CrCo2 (#8) by PBEsol → d_min(Cr–first shell) 2.410 Å, distance from chromium to the furthest atom in its first coordination sphere 2.515 Å
CsCr5Se8 (C2/m) by r2SCAN → d_min(Cr–first shell) 2.483 Å, distance from chromium to the furthest atom in its first coordination sphere 2.664 Å
Cr3WTi2C6 (#12) by r2SCAN → d_min(Cr–first shell) 2.104 Å, distance from chromium to the furthest atom in its first coordination sphere 2.113 Å